Be$_{2}$Sn$_{3}$Se$_{3}$S$_{3}$Cl$_{4}$ (No. 10) was studied in r2SCAN, where its density equals 3.18 g/cm³, its energy above competing phases equals 26 meV/atom and its cohesive energy equals 3.49 eV/atom.

Pb$_{9}$Nb$_{5}$Se$_{19}$ (No. 38) (non-spin-polarized) was studied in r²SCAN+rVV10, where its density equals 7.62 g/cm³, its cohesive energy equals 4.21 eV/atom and its states at Fermi level equals 0.478 per eV per atom.

ZrSn$_{3}$O$_{8}$ (No. 18) was studied in PBEsol, where its density equals 6.60 g/cm³ and its energy above competing phases equals 39 meV/atom.

Within r²SCAN+rVV10, LiAl$_{6}$Sb$_{6}$I (No. 31) is found to have a density of 4.12 g/cm³, an energy above competing phases of 42 meV/atom and a cohesive energy of 3.38 eV/atom.

PbZn$_{11}$Te$_{8}$Se$_{4}$ (No. 1) was studied in r²SCAN+rVV10, where its density equals 5.77 g/cm³, its energy above competing phases equals 60 meV/atom and its cohesive energy equals 2.75 eV/atom.

Within r²SCAN+U, Cu3Al2W2O12 (Pn-3) is found to have a density of 6.97 g/cm³ and an energy above competing phases of 22 meV/atom.

λ-Ta2O5 (Pbam) was studied in r2SCAN, where its density equals 8.51 g/cm³, its energy above competing phases equals 22 meV/atom and its cohesive energy equals 7.37 eV/atom. Experiment gives Ta2O5 (phase not stated) a cohesive energy of 7.16 eV per atom (atomization enthalpy at 298 K, from measured heats, thermochemical cycle). Experiment gives Ta2O5 (rhombic) a density of 8.2 g/cm³.

Cs$_{5}$BiTaO$_{3}$ (No. 36) was studied in r²SCAN+rVV10, where its density equals 4.26 g/cm³, its energy above competing phases equals 148 meV/atom, its cohesive energy equals 3.88 eV/atom and its states at Fermi level equals 0.29 per eV per atom.